First-principles data

La₈SnSb₃Te₄ [R3̄m, rhombohedral] / r²SCAN+SOC / near-Fermi-level density of states (DOS, window half-width ≈ 0.4 eV) 0.411 states/eV per atom
Sr₂Pd [I4/mmm, tetragonal], Pd-site Li, 1 out of 9 / hybrid DFT (HSE06) / near-Fermi-level density of states (DOS, window half-width ≈ 0.4 eV) 0.584 states/eV per atom
Pd₅AgAu₂ [Cmmm, orthorhombic] / OFR2 / near-Fermi-level density of states (DOS, window half-width ≈ 0.4 eV) 1.157 states/eV per atom
Ca3Pt7Cu2 [C2/m] / DFT (r2SCAN) / near-Fermi-level density of states (DOS, window half-width ≈ 0.4 eV) 0.515 states/eV per atom
ordered Mg₂.₅Zn₀.₅In [C2/m, monoclinic], neutral antisite In on the Mg sublattice (next to 4 In, 6 Mg and 2 Zn), supercell of 32 atoms / DFT (LDA) / near-Fermi-level density of states (DOS, window half-width ≈ 0.4 eV) 0.371 states/eV per atom
BaPd₅Au₇ [Imm2, orthorhombic], Pd-site Pt (next to 7 Au and 3 Pd), Pt doping level: 20% / DFT (r2SCAN) / near-Fermi-level density of states (DOS, window half-width ≈ 0.4 eV) 0.472 states/eV per atom
Ca₂Ag₅Zn₂ [P4/mmm, tetragonal], neutral antisite Zn on the Ca sublattice (12-fold site), supercell of 36 atoms / r²SCAN+SOC / near-Fermi-level density of states (DOS, window half-width ≈ 0.4 eV) 0.354 states/eV per atom
TaNb₅Co₇ [R3m, rhombohedral], Nb-site Sn (site 5 of 5), Sn doping level: 20% / r²SCAN+rVV10 (remark: doubtful: the cells may be in different spin or electronic states, so their differences needn't come from the stated change) / near-Fermi-level density of states (DOS, window half-width ≈ 0.4 eV) 0.923 states/eV per atom / total spin moment m_s of the cell 10.94 μB
Mg₂Y₃Al [P3̄m1, trigonal] / DFT (r2SCAN) / near-Fermi-level density of states (DOS, window half-width ≈ 0.4 eV) 0.794 states/eV per atom
Mg2Sc3Ni3 [P63/mcm], Co substituting for Ni, 1 in 12 / DFT (r2SCAN) / near-Fermi-level density of states (DOS, window half-width ≈ 0.4 eV) 0.760 states/eV per atom
Cu2ZnAlTe4 [I-42m], neutral Cu vacancy, 32-atom cell / hybrid DFT (HSE06) / near-Fermi-level density of states (DOS, window half-width ≈ 0.4 eV) 0.458 states/eV per atom
Ti2NbCo3 [Imma], neutral Co-on-Ti antisite (12-fold site), 24-atom cell / HSEsol / near-Fermi-level density of states (DOS, window half-width ≈ 0.4 eV) 0.403 states/eV per atom / spin polarization around the Fermi energy 26.55 % / total spin moment m_s of the cell 16.45 μB / highest spin magnetic moment among all atomic sites 2.096 μB
SrRu₂IrGa₄ [R3̄m, rhombohedral], Ir-site Mn, 1 out of 4 / HSE12s / near-Fermi-level density of states (DOS, window half-width ≈ 0.4 eV) 0.393 states/eV per atom / spin polarization around the Fermi energy -4.03 % / highest spin magnetic moment among all atomic sites 4.279 μB
Pd₉Sn₂Bi [P4/mmm, tetragonal], neutral antisite Sn on the Pd sublattice (site 3 of 4), supercell of 24 atoms / r²SCAN+SOC / near-Fermi-level density of states (DOS, window half-width ≈ 0.4 eV) 0.507 states/eV per atom
NbTi₅Si₆ [Immm, orthorhombic], neutral missing Si atom (site 1 of 3), supercell of 24 atoms / GAM / near-Fermi-level density of states (DOS, window half-width ≈ 0.4 eV) 0.706 states/eV per atom
TiRh2Pd [P4/mmm], neutral Ti vacancy, 32-atom cell / r²SCAN+SOC / near-Fermi-level density of states (DOS, window half-width ≈ 0.4 eV) 0.895 states/eV per atom
Re₄Al₁₁ [P1̄, triclinic], neutral antisite Re on the Al sublattice (site 5 of 6), supercell of 30 atoms / r²SCAN+D3(BJ)+SOC / near-Fermi-level density of states (DOS, window half-width ≈ 0.4 eV) 0.263 states/eV per atom
VMoSiGe₃ [Cm, monoclinic] / BEEF-vdW / near-Fermi-level density of states (DOS, window half-width ≈ 0.4 eV) 0.373 states/eV per atom / mixing energy relative to VMoGe₄ and VMoSi₄ in the Cmme structure 26.09 meV atom⁻¹
Mn3TeO8 [P2], neutral Li interstitial, 24-atom cell / r²SCAN+rVV10 / near-Fermi-level density of states (DOS, window half-width ≈ 0.4 eV) 0.180 states/eV per atom / spin polarization around the Fermi energy 98.35 % / total spin moment m_s of the cell 23 μB / highest spin magnetic moment among all atomic sites 3.472 μB
La₂Au₄ZnGa₃ [P4̄m2, tetragonal], Ga-site In (5-fold site), 1 out of 12 / HISS / near-Fermi-level density of states (DOS, window half-width ≈ 0.4 eV) 0.437 states/eV per atom
La₅Ga₂Sn [I4/mcm, tetragonal], neutral antisite La on the Ga sublattice, supercell of 32 atoms / r²SCAN+rVV10 / near-Fermi-level density of states (DOS, window half-width ≈ 0.4 eV) 0.941 states/eV per atom
La₄O [R3̄m, rhombohedral], La-site Y (12-fold site), 1 out of 28 / DFT (r2SCAN) / near-Fermi-level density of states (DOS, window half-width ≈ 0.4 eV) 1.055 states/eV per atom
Sr₂IrRh₄Sb₃ [P4̄m2, tetragonal], neutral missing Sb atom (5-fold site), supercell of 30 atoms / optB88-vdW / near-Fermi-level density of states (DOS, window half-width ≈ 0.4 eV) 0.691 states/eV per atom
CuS [F4̄3m, cubic] / DFT (PBEsol) / near-Fermi-level density of states (DOS, window half-width ≈ 0.4 eV) 0.740 states/eV per atom
Sc₄Ru₃In [P4/mmm, tetragonal] / DFT (r2SCAN) / near-Fermi-level density of states (DOS, window half-width ≈ 0.4 eV) 0.497 states/eV per atom
Ta₁₂SnAu₃ [Fm3̄, cubic] / optB88-vdW / near-Fermi-level density of states (DOS, window half-width ≈ 0.4 eV) 0.929 states/eV per atom
tau-Co₂₀Al₃B₆, B-site Br, 1 out of 6 / optB88-vdW / near-Fermi-level density of states (DOS, window half-width ≈ 0.4 eV) 1.108 states/eV per atom / spin polarization around the Fermi energy -38.98 % / highest spin magnetic moment among all atomic sites 1.162 μB
Ni₅CuGe₂ [Pbam, orthorhombic], neutral antisite Ni on the Cu sublattice, supercell of 32 atoms / hybrid DFT (HSE06) / near-Fermi-level density of states (DOS, window half-width ≈ 0.4 eV) 0.281 states/eV per atom
Sc2TeS [P63/mmc], (11-20) surface, 7.6 Å film / DFT (r2SCAN) / near-Fermi-level density of states (DOS, window half-width ≈ 0.4 eV) 0.668 states/eV per atom
Ge₅Si₂C [Cmm2, orthorhombic], C-site N, 1 out of 4 / hybrid DFT (HSE06) / near-Fermi-level density of states (DOS, window half-width ≈ 0.4 eV) 0.091 states/eV per atom
Ti₄CuAl [P4/mmm, tetragonal], neutral antisite Cu on the Ti sublattice (next to 4 Al and 8 Ti), supercell of 24 atoms / DFT (r2SCAN) (remark: doubtful: the average over energy may be far from the value at the Fermi level itself, and can even change the other way) / near-Fermi-level density of states (DOS, window half-width ≈ 0.4 eV) 0.830 states/eV per atom
Hf₂IrNi₃Si₄ [P4̄m2, tetragonal], Hf-site Zr, 1 out of 8 / DFT (r2SCAN) / near-Fermi-level density of states (DOS, window half-width ≈ 0.4 eV) 0.317 states/eV per atom